First-principles data

crystal  theory  remark  segregation energy relative to the same defect in bulk RhAl (negative = favourable) [eV]
vacancy-mediated diffusion of substitutional P paired with a vacancy on the Rh sublattice along the Σ3 (112)[1-10] symmetric tilt boundary of CsCl-type RhAl  RPBE  not checked against measurements  -1.54